Simulation summary

## CoPtNiAl3 (C2/m), Pd substituting for Pt, 1 in 4
r²SCAN results
remark: doubtful: it includes the strain energy of another functional's geometry
substitution energy E_sub: 0.2 eV

## Ca2NH (P-3m1), O_N center, substituted fraction x = 1/9
RPBE+D3 results
remark: doubtful: it includes the strain energy of another functional's geometry
substitution energy E_sub: -3.1 eV

## FeB-type TiSi, In_Si center, substituted fraction x = 1/16
r²SCAN results
remark: doubtful: it includes the strain energy of another functional's geometry
substitution energy E_sub: 2.2 eV

## Hf3TiN2 (Cc), Sn substituting for Ti, 1 in 6
PET-OMat-S (machine-learned potential) results
substitution energy E_sub: 2.9 eV

## TiZrHfN3 (P3m1), Sn_Ti center, +3% (0001) epitaxial strain, dopant fraction 1/4
GGA-PBE results
remark: doubtful: it includes the strain energy of another functional's geometry
substitution energy E_sub: 6.2 eV

## ordered W0.5Mo0.5Se2 (P-6m2), Fe_Mo center, -1.6% (0001) epitaxial strain, dopant fraction 1/4
GGA-PBE results
remark: doubtful: it includes the strain energy of another functional's geometry
substitution energy E_sub: 2.3 eV

## Ga3AlAs4 (P-4m2), Ge substituting for Ga (site 1 of 2), under +1% of biaxial strain in the (001) plane, 1 in 12
GGA-PBEsol results
substitution energy E_sub: 1.2 eV

## PbSiC2 (P-4m2), Sb_Pb center, substituted fraction x = 1/8
GGA-PBE results
remark: doubtful: it includes the strain energy of another functional's geometry
substitution energy E_sub: -0.1 eV

## PtI2 (P-1), Bi_Pt center, substituted fraction x = 1/12
GGA-PBE results
remark: doubtful: it includes the strain energy of another functional's geometry
substitution energy E_sub: -0.4 eV

## Li5CuCl6 (P3m1), Mg substituting for Li (site 2 of 5), 1 in 15
GGA-PBE results
substitution energy E_sub: 2.7 eV

## ordered GaSe0.5S0.5 (P-6m2), Ge_Ga center (next to 1 Ga and 3 Se), substituted fraction x = 1/16
LDA results
remark: doubtful: it includes the strain energy of another functional's geometry
substitution energy E_sub: 1.6 eV

## ordered W0.5Mo0.5Te2 (P-6m2), Sb_Te center (next to 3 W), substituted fraction x = 1/16
r2SCAN+rVV10 results
substitution energy E_sub: 1.3 eV

## TiHfCSi (Pmc21), B_C center, substituted fraction x = 1/8
optB88-vdW results
remark: doubtful: it includes the strain energy of another functional's geometry
substitution energy E_sub: -1.2 eV

## rock salt TaC, N_C center, substituted fraction x = 1/16
optB88-vdW results
remark: doubtful: it includes the strain energy of another functional's geometry
substitution energy E_sub: -1.1 eV

## TaSiC2 (P3m1), P_C center (site 1 of 6), substituted fraction x = 1/24
r2SCAN+D3(BJ)-ATM results
substitution energy E_sub: 0.5 eV

## PtMg2Li (R-3m), In_Li center, +2% (111) epitaxial strain, dopant fraction 1/8
GGA-PBE results
substitution energy E_sub: 0.6 eV

## Al3PAs2 (Imm2), Ge_P center, substituted fraction x = 1/5
GGA-PBE results
remark: doubtful: it includes the strain energy of another functional's geometry
substitution energy E_sub: 2.3 eV

## Zn2Pt (Fm-3m), Au_Pt center, substituted fraction x = 1/8
GGA-PBE results
remark: doubtful
substitution energy E_sub: 0.6 eV

## GaAlN2 (P3m1), Si substituting for Al (site 2 of 3), 1 in 12
vdW-DF-C09 results
remark: doubtful: it includes the strain energy of another functional's geometry
substitution energy E_sub: 2.6 eV

## Ni2MnMg3 (Fd-3m), Cr_Mn center, substituted fraction x = 1/4
PET-OMat-S (machine-learned potential) results
substitution energy E_sub: 0.7 eV

## In2Au4Rb (I4/mcm), Sr_Rb center, substituted fraction x = 1/4
GGA-PBEsol results
substitution energy E_sub: -1.2 eV

## ordered In0.25Ga0.75S (P3m1), As_S center (site 2 of 4), substituted fraction x = 1/16
LDA results
remark: doubtful: it includes the strain energy of another functional's geometry
substitution energy E_sub: 1.9 eV

## ScFeGe (P31m), Mo substituting for Fe, 1 in 9
PET-OMat-S (machine-learned potential) results
substitution energy E_sub: 0.8 eV

## PdTiMoS6 (Cm), Se substituting for S (site 1 of 6), 1 in 30
optB88-vdW results
remark: doubtful: it includes the strain energy of another functional's geometry
substitution energy E_sub: 0.5 eV